Simulation summary

- reaction SiClOH* → SiOH* + Cl* on Ru/Si-terminated CsCl-type RuSi(110): harmonic transition-state theory on r²SCAN+rVV10//rev-vdW-DF2 (remark: the same calculation in rev-vdW-DF2 missed its lab check on barriers) log10 of the forward rate constant in s⁻¹ (200 °C) 6.3, log10 of the forward rate constant in s⁻¹ (300 °C) 7.4, log10 of the forward rate constant in s⁻¹ (400 °C) 8.1, log10 of the backward rate constant in s⁻¹ (300 °C, per site at unit coverages) 10.8
- a-HfO₂ with a surface OH coverage of 6.7 per nm², reaction [C2H3O2]* + Ru(tmm)(CO)3 → [C2H3O2]Ru(tmm)(CO)2* + CO (Ru(tmm)(CO)3 = tricarbonyl(trimethylenemethane)ruthenium) at a full inhibitor layer of acetic acid (bound by AcOH + OH* → C2H3O2* + H2O; 6.7 per nm²), less one molecule per cell,, 1.19 nm² slab cell, gas phase at 10 Pa: transition-state theory on r²SCAN+rVV10 (remark: not checked against measurements; an unconfirmed saddle; one patch of a glass that a learned potential made; with estimated vibrations) log10 of the net rate per site in s⁻¹, ignoring competing reactions (150 °C) -16.3, log10 of the net rate per site in s⁻¹, ignoring competing reactions (250 °C) -13.3, log10 of the net rate per site in s⁻¹, ignoring competing reactions (350 °C) -11.2
- gaseous Ta(NMe2)4: ωB97M-V//PBE0-D3(BJ) ground-state spin multiplicity 2
- bare ruthenium (0001) substrate, band of the antisymmetric Mo-O stretch of O bonded to Mo and Ru (one mode per cell) at the reacting site after the step MoO2Cl2 → MoO2Cl* + Cl*, lateral cell size 1.0 nm²: r²SCAN+rVV10 (remark: such values missed their lab check in r2SCAN+rVV10; the product may have lower forms) harmonic wavenumber 758 cm-1
- Si-substituted RuAl(110) (one Al replaced in the terminating Al/Ru plane): RPBE on rescaled rev-vdW-DF2 geometries (remark: the same calculation in rev-vdW-DF2 missed its lab check on pure metals) substitution energy (Si taken from solid Si, Al returned to solid Al) -0.45 eV, segregation energy (from the like site 4.2 Å deep, negative if this site is favored) -0.09 eV
- amorphous InGaZnO₄ cooled from the melt at 270 K/ps, In atom (bonded to 6 O; 2.59 Å from the defect) at interstitial H (charge -1; as a hydroxyl; nearest metals Ga at 2.4 Å, In at 2.6 Å, In at 2.6 Å, Zn at 3.0 Å and Ga at 3.2 Å): r2SCAN (remark: such values missed their lab check, which had only other elements; a learned potential made the glass; it may ionize in a larger cell; metals trap two of the electrons, and in HSE06 such forms are almost never as stable as charge +1; includes a lasting rearrangement of the glass) quadrupole coupling C_Q of ¹¹⁵In -186 MHz, field-gradient asymmetry η 0.45
- pristine α-Al₂O₃(0001), ordered monolayer of the phosphonic acid C12H27O3P (R-PO(OH)2 → RPO3H* + H*, R = dodecyl, H* on a surface anion): BEEF-vdW on rev-vdW-DF2 geometries (remark: not checked against measurements; a small difference, which magnifies errors; at one density or more, protons moved, so the layer isn't quite the equation's product; at one density or more, includes a rearrangement of the surface) reaction energy per added molecule (on going from 2.56 to 3.41 per nm², negative if favourable) -2.3 eV, reaction energy per added molecule (on going from 3.41 to 5.11 per nm², negative if favourable) -1.9 eV
- Si2ON2 (Cmc21), Zr on Si's site: DD-RSH-CAM highest stable charge 1 e
- N on O's site in amorphous In2O3, at an O site originally bonded to In at 2.09 Å, In at 2.10 Å, In at 2.17 Å: HISS (remark: a learned potential made the glass; not checked against measurements, and a related check on crystals missed; one site in one model) transition level below conduction band (+1/-1) 0.76 eV, transition level above valence band (+1/-1) 2.10 eV
- oxygen vacancy near the a-SiO₂/a-InGaZnO₄ interface, distance from interface 2 into the amorphous InGaZnO₄: 3.1 Å: HSE06 (remark: one site in one model; a metastable level; the glass itself may hold the carrier; this method missed its lab check) transition level above valence band of amorphous InGaZnO4 (+1/0) 2.26 eV
- OSG (SiCOH) with one methyl group per Si atom (modeled as Si₂₂C₂₂O₃₃H₆₆), reaction Si-CH3 + HF → Si-F + CH4 of one molecule with one Si-CH3 bond, scission of a representative 1.84 Å bond, with 3 O and 1 C around the attacked silicon and 3 H and 1 Si around the leaving carbon, whose other bonds lie 110°, 111° and 112° from it: r²SCAN+rVV10 (remark: barely checked against measurements; the glass is a bond-switching model; probably about 0.2 eV too low, to judge by coupled cluster on molecules) transition-state energy (relative to the free gas and the empty glass) 1.39 eV, activation barrier (from the molecule's lowest state beside the bond) 1.91 eV
- interstitial F in a non-crystalline In-Ga-Zn mixed oxide (In:Ga:Zn = 10:1:1 by moles of metal), charge -1, as a fluoride ion, with F bonded to In at 2.24 Å, Zn at 2.40 Å, In at 2.51 Å, In at 2.64 Å: r2SCAN (remark: a learned potential made the glass) highest harmonic wavenumber of the defect's atoms, with the host held 283 cm-1, Bader charge of that F -0.82 e